r2SCAN+rVV10 gives La$_{4}$N$_{3}$ (R$\bar{3}$m) a formation energy of -1.39 eV/atom.

r2SCAN+rVV10 predicts that ordered HgTe$_{0.75}$Se$_{0.25}$ (I$\bar{4}$2m) has a formation energy of -0.17 eV/atom.